{"formula": "SiBrCl(ads) → SiBr(ads) + Cl(ads) on tetragonal MoSi2(110) (Mo/Si termination)", "xc": "RPBE//rev-vdW-DF2", "remark": "not checked against measurements", "energy of reaction with all species adsorbed separately [eV]": -0.14}
{"formula": "surface reaction HCOOH* → CHOH* + O* on the (110) face of molybdenum with 1.1 preadsorbed C6H5CH3 per nm²", "case": "slab area 1.75 × 10⁻¹⁴ cm² per cell", "xc": "harmonic transition-state theory on rev-vdW-DF2", "remark": "this method missed its lab check on clean surfaces' barriers", "200 °C forward rate constant, log10(k/s⁻¹)": 8.3, "300 °C forward rate constant, log10(k/s⁻¹)": 9.2, "400 °C forward rate constant, log10(k/s⁻¹)": 9.8, "base-10 logarithm of the per-site reverse rate constant in s⁻¹ at 300 °C and unit coverages": -1.8}
{"formula": "Mg_6 cluster supported on a MoSe2 monolayer", "case": "most stable configuration found, no reaction with the surface", "xc": "r²SCAN+rVV10", "remark": "this method missed its lab check; a larger cell may hold a lower, longer shape; rests on an intact structure that is metastable against reacting with the surface", "cluster binding energy per atom vs. separated adatoms on the surface (positive = bound) [eV]": 0.46, "adatom detachment energy (one atom, final state an isolated adatom) [eV]": 0.50, "per-atom energy with the bulk metal as zero [eV]": 0.93, "cohesive energy per atom of the adsorbed cluster, including its bonding to the surface, vs. free atoms (positive = bound) [eV]": 0.89, "energy to split into supported clusters of 4 and 2 atoms [eV]": 0.84, "energy to split into supported clusters of 3 and 3 atoms [eV]": 0.65}
{"formula": "amorphous Ga-Zn-O with Ga:Zn = 1:2", "case": "O atom (neighbours Ga at 1.82 Å (which has 4 O), Zn at 1.91 Å (4 O), Zn at 1.97 Å (4 O)), quenched, defect-free, sample ID 6, 1 eV broadening applied, energy calibrant: measured ZnO peak", "xc": "r²SCAN with a full core hole", "remark": "such values missed their lab check; a learned potential made the glass", "X-ray absorption onset E_onset at the O K edge (0.25 Mb criterion) [eV]": 532.35, "spectral centroid E_c of the oxygen K-edge absorption in the range 528 to 548 eV [eV]": 538.55, "X-ray absorption peak energy E_p (O K edge, 1st of 2 peaks) [eV]": 535.7, "E_peak (O K-edge XAS, 2nd of 2 peaks) [eV]": 541.8}
{"formula": "dangling bond on a Ge atom bound to three Si atoms in the vicinity of the unstrained Si0.75Ge0.25(001)–SiO2 interface", "case": "0.5 Å into the Si0.75Ge0.25 from interface 2, total charge +1, reaction: Ge-H + H in a bond of the channel → bare Ge + H2", "xc": "HSE06 + transition-state theory with a kT/h prefactor", "remark": "one path at one site in one model; may include a change elsewhere in the stack; the reactants have a lower arrangement; this method missed its lab check", "log10(k_f/s⁻¹) with zero-point energy correction at 125 °C": -4.2, "log10(k_f/s⁻¹) with zero-point energy correction at 400 °C": 3.0}
{"formula": "amorphous In-Ga oxide (In:Ga = 2:1)", "case": "O atom (neighbours Ga at 1.82 Å (which has 4 O), Ga at 1.93 Å (5 O), In at 2.09 Å (6 O); 2.7 Å from the defect) at an O vacancy holding one H (charge -1; as H on metal; the missing O was bonded to 1 In and 2 Ga; nearest metals Ga at 1.7 Å, Ga at 1.9 Å, In at 1.9 Å, In at 3.2 Å and In at 3.3 Å)", "xc": "HSE06 on r²SCAN geometries", "remark": "such values missed their lab check; a learned potential made the glass; it may ionize in a larger cell; metals trap two of the electrons, and in HSE06 such forms are almost never as stable as charge +1", "¹⁷O QCC (C_Q) [MHz]": 5.57, "quadrupolar asymmetry": 0.17}
{"formula": "cubic BP", "case": "Au interstitial (Au_{i})", "xc": "r²SCAN with HSE06 band edges", "remark": "a lower state may be missing; such peaks were too low in GaN", "photoluminescence peak energy for radiative recombination of a valence-band hole with the defect in charge state 0 [eV]": 1.07}
{"formula": "reactant complex (RC) of the protolysis WO(OH)2F2(g) + H2O(g) → WO(OH)3F(g) + HF(g)", "case": "S = 0", "xc": "PW6B95-D3(BJ)//ωB97X-D3(BJ)", "remark": "not checked against measurements", "H − H(separated reactants) at 298 K [kJ/mol]": -58.1}